{"compound": "Al4CO4", "space_group": "Cmc21", "method": "DFT (LDA)", "remark": "doubtful", "hole mass (harmonic mean over directions) [m_e]": 5.151}